{"formula": "anatase titanium(IV) oxide", "sg": "I4₁/amd, no. 141", "case": "relaxed from anatase", "xc": "PBEsol", "static dielectric constant κ": 48.5, "experimental value": "static permittivity = 31 (anatase, 298 K, at 1 MHz)"}
{"formula": "LiNbO3-type magnesium titanium trioxide", "xc": "SCAN", "remark": "doubtful", "effective mass of electrons [m₀]": 1.91}
{"formula": "ScRbSiO₄", "sg": "P6₃, no. 173", "xc": "PBE", "effective mass of electrons [m₀]": 0.52}
{"formula": "Al₂GaScN₄", "sg": "Cm, no. 8", "case": "ε_biax = +0.8% in the (010) plane", "xc": "MACE-MPA-0 (machine-learned potential)", "strain energy per atom [meV atom⁻¹]": 1.433, "average in-plane normal stress (+ tensile, − compressive) [GPa]": 2.424}